indium(I) iodide, sheet
functional: GGA-PBE
conduction band minimum below the vacuum level: 2.75 eV